crystal & space group & system & method & remark & result \\
\hline
the gas-phase ion-pair formation e⁻ + SiCpMe2 → SiMe2⁺ + Cp⁻ + e⁻ & - & - & r2SCAN-D4//ωB97X-D3(BJ) & not checked against measurements & thermodynamic energy threshold E$_{thr}$ at 0 K 7.96 eV \\
tetragonal (P42/nmc) HfO2 with Al on 12.5% of the cation sites and compensating vacancies on 3.12% of the O sites, with the dopants filling adjacent cation planes in turn, normal to the polar phase's a axis & - & stress-free, Hf28Al4O62 cell & r2SCAN+rVV10 & the tetragonal cell is distorted, and is tetragonal only on average; the cell is held, and may deform if free & ω$_{eff}$ of the polar phonons 253 cm^-1 \\
H-terminated Si(110) (one H per top-layer Si atom) & - & O atom (in ClMoO2; bonded to Mo; one of 2 alike) of the adsorbed product of the step Si-H* + MoO2Cl2 → Si-MoO2Cl* + HCl, adsorbate coverage of 0.80 per nm² & HSE06 ΔSCF on r2SCAN+rVV10 geometries & its lab check passed, but had no case like this; the product may have lower forms; less sure, as electrons probably drifted into a level that the hole pulls down & binding energy E$_b$ of the oxygen 1s level with respect to the vacuum level of the surface without adsorbates (calibrated to one measured line) 535.41 eV \\
InGaZnO$_4$ in a low-density amorphous state at 4.75 g/cm³ & - & O atom (bonded to 2 In, 1 Ga and 1 Zn at 1.91 to 2.27 Å), defect-free, melt-quenched sample 4 & r²SCAN & such values missed their lab check; a learned potential made the glass & oxygen-17 quadrupolar coupling C_Q 2.01 MHz; EFG tensor asymmetry 0.25 \\
the reaction Ru(CH3)Cp(CO)* → Ru(CH3)(Cp)* + CO* on Ru(0001) & - & - & harmonic transition-state theory on RPBE//rev-vdW-DF2 & - & log10 of the forward rate constant in s⁻¹ at 200 °C 13.0; log10 of the forward rate constant in s⁻¹ at 300 °C 13.1; log10 of the forward rate constant in s⁻¹ at 400 °C 13.1; common logarithm of the rate constant of the back reaction in s⁻¹ per site, at 300 °C and unit coverages 9.1 \\
Ta-doped Σ19 (116)[1$\bar{1}$0] symmetric tilt grain boundary in bcc Mo & - & area per solute atom of 0.61 nm² & r²SCAN & only its sign was checked against measurements & effect of solute on work of separation, per solute atom, Rice-Wang (positive = cohesion-enhancing, negative = embrittling), without solute rearrangement to other surface sites 0.42 eV; ΔW$_{sep}$ (solute at its as-cleaved surface site) 0.11 J/m^2 \\
freestanding (101)-oriented Hf$_{0.5}$Zr$_{0.5}$O$_2$ thin film 8 cation layers thick, cut from the ferroelectric orthorhombic Pca2_1 phase & - & polar axis along c, alternating Hf and Zr planes, 5 H$_2$O adsorbed per 37 Å² surface cell on each side & PBEsol on r2SCAN+rVV10 geometries & not checked against measurements; includes the effect of the field from its faces' net charge & surface excess energy per unit area relative to the parent crystal and gaseous H$_2$O at 0 K, averaged over both sides -0.760 J/m^2; energy with respect to the bulk monoclinic (P21/c) phase and isolated H$_2$O at 0 K -163.0 meV per cation \\
4H-SiC & P63mc & Au on Si's site, 4H polytype, hexagonal (h) Si site, neutral, 3 unpaired electrons, 1e20 defects/cm³ & HSE06 (partly with r2SCAN force constants) + T-matrix and Boltzmann transport & the same calculation in r2SCAN missed its lab check; leaves out scattering by the defect's spin or reorientation; from a small supercell, whose images affect the defect strongly & mean inverse phonon lifetime at 2 THz from the defect mass difference alone 4.3 ns⁻¹; mean inverse phonon lifetime at 3 THz from the defect mass difference alone 56 ns⁻¹; mean inverse phonon lifetime at 4 THz from the defect mass difference alone 770 ns⁻¹; mean inverse phonon lifetime at 6 THz from the defect mass difference alone 130 ns⁻¹; mean inverse phonon lifetime at 8 THz from the defect mass difference alone 63 ns⁻¹; mean inverse phonon lifetime at 12 THz from the defect mass difference alone 69 ns⁻¹ \\